an adatom of Cu on free-standing monolayer 2H-WSe2 by rev-vdW-DF2 (remark: not checked against measurements) => neutral-state formation energy with face-centred cubic copper as the reference phase 2.58 eV
free-standing 2H-WS2 monolayer with an adsorbed Br atom by r²SCAN+rVV10 (remark: not checked against measurements) => neutral defect formation energy relative to bulk Br 0.79 eV
free-standing monolayer 2H-MoS2 with P replacing S next to a vacancy of S in the opposite S plane by rev-vdW-DF2 (remark: not checked against measurements) => formation energy when neutral (from black P and α-S) 4.70 eV
F substitutional at the S site of freestanding single-layer 1T-ZrS2 by r²SCAN+rVV10 (remark: depends on the cell's size; not checked against measurements) => E_form (neutral) relative to the isolated F2 molecule and α-S -2.29 eV
O on Te's site beside a vacancy of Te in the same plane in free-standing monolayer 2H-MoTe2 by HSE06 (remark: not checked against measurements) => neutral-state formation energy with gaseous O2 and solid tellurium as the reference phases 1.18 eV
O at the Se site of monolayer SnSe in its puckered, phosphorene-type phase (free-standing) by r²SCAN+rVV10 (remark: a lower bound, as the guest's own compounds aren't counted; not checked against measurements) => neutral dopant formation energy in Sn-rich conditions with O2(g) as the O reference -2.03 eV, neutral dopant formation energy in Se-rich conditions with O2(g) as the O reference -1.38 eV
Ag adsorbed on free-standing single-layer h-BN by r²SCAN+rVV10 (remark: not checked against measurements) => neutral-state formation energy with face-centred cubic silver as the reference phase 2.87 eV
Mn on Mo's site beside a vacancy of Se in free-standing monolayer 2H-MoSe2 by r²SCAN+rVV10 (remark: not checked against measurements) => formation energy when neutral (from α-Mn, bcc Mo and solid Se) 3.55 eV